formula, case, functional, shortest C-W distance from the solute [Å], Bader charge of the C solute [e], Voronoi volume of the C solute [Å³]
C at the (530)[001] Σ17 symmetric tilt GB in bcc W, "most stable site, one solute atom per 0.88 nm²", r²SCAN, 2.15, -1.55, 10.8